We ran r²SCAN on a Cu contact on AlAs(001) and found that its interface energy per unit area is 1.37 J m-2.